CoRhAs2 [P21/m] / PBEsol / N(E) within ~0.2 eV of EF: 0.606 states/eV per atom
TiAgIn [P63/mmc] / r2SCAN+D3(BJ) / N(E) within ~0.2 eV of EF: 0.880 states/eV per atom
Nb4Pt [Fmmm], (100) surface, 3.4 Å film / r2SCAN+SOC (remark: doubtful) / N(E) within ~0.2 eV of EF: 1.086 states/eV per atom
(0 0 1) TaVSi surface [Pnma], thickness t = 15.7 Å / r2SCAN / N(E) within ~0.2 eV of EF: 0.551 states/eV per atom
(1 0 0) BaAgSn surface [P4/nmm], thickness t = 4.9 Å / PBEsol (remark: doubtful) / N(E) within ~0.2 eV of EF: 0.582 states/eV per atom
Hf4ZrCu [P4/mmm] / PBEsol / N(E) within ~0.2 eV of EF: 1.034 states/eV per atom
(1 1 0) Sc4NiCu3 surface [P4/mmm], thickness t = 9.0 Å / r2SCAN / N(E) within ~0.2 eV of EF: 0.836 states/eV per atom
(1 1 0) AgCu3 surface [P4/mmm], thickness t = 7.6 Å / r2SCAN (remark: doubtful) / N(E) within ~0.2 eV of EF: 0.242 states/eV per atom
(1 1 0) Y3Cu surface [P4/mmm], thickness t = 7.3 Å / r2SCAN / N(E) within ~0.2 eV of EF: 1.631 states/eV per atom
(10-11) La4Ga2Al surface [R-3m], thickness t = 8.8 Å / HSE06 / N(E) within ~0.2 eV of EF: 0.600 states/eV per atom
(1 1 0) Co3Al surface [Fm-3m], thickness t = 7.9 Å / PBEsol / N(E) within ~0.2 eV of EF: 1.171 states/eV per atom / spin polarisation of the electronic states near the Fermi level: -60.11 % / largest local magnetic moment (spin contribution): 1.787 μ_B
CuNb2Se6 [C2/m] / r2SCAN+D3(BJ)-ATM / N(E) within ~0.2 eV of EF: 0.379 states/eV per atom
CoNi2InSb [P-6m2], (11-20) surface, 4.1 Å film / r2SCAN / N(E) within ~0.2 eV of EF: 1.008 states/eV per atom
YHfSb [P4/nmm], (001) surface, 8.1 Å film / PBEsol (remark: doubtful) / N(E) within ~0.2 eV of EF: 0.833 states/eV per atom
(0 1 0) La2NiSb surface [Pnma], thickness t = 11.2 Å / PBEsol / N(E) within ~0.2 eV of EF: 0.889 states/eV per atom
La5Au [P4/mmm] / optPBE-vdW / N(E) within ~0.2 eV of EF: 1.540 states/eV per atom
(1 0 0) VGe2 surface [I4/mmm], thickness t = 8.1 Å / PBEsol / N(E) within ~0.2 eV of EF: 0.709 states/eV per atom / spin polarisation of the electronic states near the Fermi level: 12.76 % / largest local magnetic moment (spin contribution): 1.273 μ_B
(1 1 0) Ti8ZnSb2 surface [C2/m], thickness t = 7.8 Å / r2SCAN+rVV10 / N(E) within ~0.2 eV of EF: 1.245 states/eV per atom
SrPtAgGa2 [P4/nmm] / HSE06 / N(E) within ~0.2 eV of EF: 0.448 states/eV per atom
Ba2ZnIn [Fm-3m], (110) surface, 5.8 Å film / HSE06 / N(E) within ~0.2 eV of EF: 1.035 states/eV per atom
(1 0 0) TaNb5W2 surface [I4/mmm], thickness t = 4.6 Å / PBEsol / N(E) within ~0.2 eV of EF: 1.416 states/eV per atom
Pt3SSe2Te3 [Cm], sheet, 2 layers / rVV10 / N(E) within ~0.2 eV of EF: 0.293 states/eV per atom
Pu2Pt [Pnma], (001) surface, 9.2 Å film / optPBE-vdW / N(E) within ~0.2 eV of EF: 4.089 states/eV per atom / spin polarisation of the electronic states near the Fermi level: 89.39 % / largest local magnetic moment (spin contribution): 5.550 μ_B
Hf2MoPd [Fm-3m], (110) surface, 11.5 Å film / r2SCAN+D3(BJ)+SOC / N(E) within ~0.2 eV of EF: 0.691 states/eV per atom